Calculated properties

Q: What does r2SCAN give for Al7Cu2Pt5 [Cmmm] (on the lattice of Ni5Cu2Al7)?
A: The density of states within about 0.4 eV of the Fermi level is 0.226 states/eV per atom.

Task: estimate the PET-MAD-S 1.6 (machine-learned potential) result for L10 RhTi (+3% uniaxial strain along [001]).
Answer: energy relative to the unstrained cell 4.496 meV/atom and uniaxial stress, positive in tension 3.783 GPa

Q: What does r2SCAN give for Co2PbBaO6 [P-6m2] (spins ferromagnetic)?
A: The volume is 12.6 Å³/atom.

Q: What does PET-OMAD-S+D3(BJ) (machine-learned potential) give for SnAg2SrS4 [I222]?
A: The volume is 21.8 Å³/atom.

Task: estimate the r2SCAN result for TaNi4Al3 [P4/mmm].
Answer: volume 12.3 Å³/atom

Q: What does HSE06 give for NbHf2Se3Te3 [P3m1] (-1% biaxial strain in the (0001) plane)?
A: The density of states within about 0.2 eV of the Fermi level is 0.315 states/eV per atom.

Q: What does PBEsol give for Ge6TeSe3S2 [P1] (-3% biaxial strain in the (001) plane, other dimensions held)?
A: The mean distance to the nearest neighbour is 2.559 Å, the shortest distance from Ge to its first shell of neighbours is 2.475 Å and the longest distance from Ge to its first shell of neighbours is 3.049 Å.

Q: What does PBEsol give for ZnLiBN2 [I-4m2]?
A: The elastic Debye temperature is 434.9 K.

Q: What does TASK give for ordered PbS0.75Se0.25 [Pmm2]?
A: The calculated smallest direct gap is 2.068 eV.

Q: What does HSE06 give for Ga2Ru8TaZr5 [P2/m] (+2.4% biaxial strain in the (100) plane)?
A: The volume is 16.4 Å³/atom.

Q: What does PBEsol give for CuSbTe2 (copper antimony ditelluride) [Cmmm]?
A: The formation energy is 0.06 eV/atom.

Task: estimate the HSE06 result for AgBSe2 [C2/c].
Answer: formation energy -0.12 eV/atom

Task: estimate the BEEF-vdW result for GaNi2Ti [P4/mmm] (on the lattice of TiNi2Al) (remark: without LO-TO splitting).
Answer: highest zone-center phonon frequency 271 cm-1

Task: estimate the PBEsol result for VNaCs2I6 [P-3m1] (remark: without LO-TO splitting).
Answer: highest zone-center phonon frequency 228 cm-1

Q: What does r2SCAN+rVV10 give for ordered PbS0.5Se0.5 [R3m]?
A: The shear modulus (Hill average) is 14.88 GPa, the Young's modulus (Hill average) is 39.34 GPa, the elastic constant C11 is 65.14 GPa, the elastic constant C12 is 32.57 GPa and the elastic constant C13 is 22.62 GPa.

Q: What does PET-OMat-S (machine-learned potential) give for Au3NiCa4 [Pmm2]?
A: The shear modulus (Hill average) is 20.11 GPa, the Young's modulus (Hill average) is 52.77 GPa, the Poisson's ratio (Hill average) is 0.312, the longitudinal speed of sound in a polycrystal is 3.299 km/s, the transverse speed of sound in a polycrystal is 1.725 km/s and the elastic Debye temperature is 196.8 K.

Task: estimate the PBEsol result for Zr3RuZn2 [I4/mmm] (I4/mmm order with 56% unlike pairs).
Answer: volume 17.5 Å³/atom

Q: What does vdW-DF give for Ti6C3N2 [C2/m] (-1% biaxial strain in the (010) plane)?
A: The calculated band gap is 0.00 eV.

Task: estimate the HSE06 result for Mo2PbCaO8 [I-4].
Answer: onset of strong absorption (10 per μm) 4.149 eV, reflectance at 589 nm 14.60 %, refractive index at 589 nm 2.236, extinction coefficient at 589 nm 0.000, refractive index at 193 nm 2.195 and extinction coefficient at 193 nm 1.043

Task: estimate the TASK result for SnKCs2OF5 [I4mm].
Answer: calculated smallest direct gap 5.158 eV

Q: What does mBEEF give for Sn2Pb2MgSe5 [R3m]?
A: The calculated band gap is 0.27 eV.

Task: estimate the v2-sregTM result for TaTi5Sb2 [P-4m2] (remark: doubtful: the average over energy may be far from the value at the Fermi level itself, and can even change the other way).
Answer: density of states within about 0.2 eV of the Fermi level 1.552 states/eV per atom

Q: What does GFN1-xTB (tight binding) give for Ti5ScN6 [C2/m]?
A: The shear modulus (Hill average) is 95.22 GPa, the Young's modulus (Hill average) is 246.7 GPa, the Poisson's ratio (Hill average) is 0.295, the longitudinal speed of sound in a polycrystal is 7.714 km/s, the transverse speed of sound in a polycrystal is 4.158 km/s and the elastic Debye temperature is 658.2 K.

Task: estimate the r2SCAN result for NiFe5Re [R3m] (remark: doubtful).
Answer: volume 12.4 Å³/atom